crystal, space group, case, functional, remark, result
reaction Ta(N(CH3)2)2(NH2)* → Ta(HN(CH3)2)(N(CH3)2)(NH)* on N-terminated ε-TaN(10-11), -, -, rev-vdW-DF2, this method missed its lab check, forward activation barrier from the adsorbed reactant 1.04 eV
HCN* → CH* + N* on the Si-terminated tetragonal WSi2(112) surface, -, -, optB88-vdW//rev-vdW-DF2, the same calculation in rev-vdW-DF2 missed its lab check; the surface itself rearranges, "forward activation barrier from the adsorbed reactant 0.91 eV; transition-state level on the energy profile, with the gas-phase reactant as zero -0.62 eV"
hexagonal La2O3, P-3m1, "Zr on La's site next to interstitial O, charge -1, C3 but nearly C3v symmetry, atom: the defect's O, with 1 Zr, 6 O and 3 La as neighbours", r2SCAN meta-GGA, -, "highest single-atom vibrational wavenumber with all other atoms frozen 653 cm⁻¹; Einstein wavenumber along the intermediate principal axis (all other atoms fixed) 287 cm⁻¹; ν̃_E (softest axis, all other atoms fixed) 285 cm⁻¹"
zincite (ZnO), -, "Ga–vacancy complex (GaZn–VZn), charge +1, spin 1, about Cs symmetry, nucleus: Zn with 4 O at 1.94 to 2.00 Å, 2.0 Å from the atom with the most spin, mean of 2 alike, the higher in isotropic coupling's size of 2 such", PBEsol on HSE06 geometries, -, zinc-67 nuclear quadrupole coupling constant (NQCC) 11.9 MHz; net spin within the atom's Voronoi cell 0.018 electrons
α-Ga2O3, R-3c, interstitial N, HSE06 hybrid DFT, a lower state may be missing; an unsure finite-size correction; the host's gap may be too narrow; this method missed its lab check, (+3/+5) defect level above the top of the valence band 1.41 eV; (+3/+5) defect level below the bottom of the conduction band 3.23 eV
surface-fluorinated monoclinic HfO2(-111) (F coverage: 18.3 atoms/nm²), -, "ligand transfer F* + SiCl3(CH3) → Cl* + SiFCl2(CH3), which hands Cl to a top Hf atom (originally bonded to 5 F and 3 O), 1.31 nm² surface cell", ωB97M-V//r²SCAN+rVV10, "not checked against measurements; the starting site has a lower form; the surface is metastable, as it has a lower form", "E_ads before reaction (negative = bound) -0.54 eV; E(adsorbed products) − E(separated reactants) -0.38 eV; ΔE_r between separated reactants and separated products, surface in its lowest-lying structure found -0.12 eV"
dissociation of adsorbed AlCl3F into adsorbed AlCl2F and Cl on the Al/Ir-terminated IrAl(110) surface, -, -, RPBE//rev-vdW-DF2, -, forward activation barrier from the adsorbed reactant 0.70 eV
amorphous Mo3Si, -, melt-quenched, r²SCAN on PBEsol geometries, not fully relaxed; a learned potential made the glass, approximate Mo contribution to the projected density of states at the Fermi level 98 %; approximate Si contribution to the projected density of states at the Fermi level 2 %
gaseous NiF2, -, name: nickel difluoride, B2GP-PLYP-D3(BJ)//ωB97X-D3(BJ), not checked against measurements; spin-contaminated, electron affinity (vertical) 2.06 eV; electron affinity E(optimized neutral) − E(optimized anion) 2.16 eV; vertical electron detachment energy of the anion 2.37 eV
InGaZnO4, P2/m, "Mg on Zn's site next to interstitial F, Ga and Zn ordered in rows, charge 0, spin 1/2, about C1 symmetry, nucleus: Zn with 5 O at 1.96 to 2.08 Å, 2.08 Å from the atom with the most spin", r²SCAN on HSE06 geometries, "a lower, rearranged state exists", zinc-67 nuclear quadrupole coupling constant (NQCC) -12.6 MHz; net spin within the atom's Voronoi cell 0.009 electrons
product complex of the gas-phase ligand exchange Ir(acac)(CO)2 + Zn(C2H5)2 → Ir(C2H5)(CO)2 + Zn(C2H5)(acac), -, singlet; acac: acetylacetonate, r²SCAN-D4//ωB97X-D3(BJ), not checked against measurements, ΔH(298 K) relative to separated reactants -48.2 kJ/mol
AbA CbC-stacked heterobilayer of Janus H-WSTe (Te-W-S from bottom to top) on WSe2, -, "site order bottom to top, uppercase = anion, coherently strained layers", RPA@PBEsol on r²SCAN+rVV10 geometries, "not checked against measurements; sensitive to the layer spacing, which this method didn't relax", relative energy with respect to AbA BaB stacking 34.63 meV per unit cell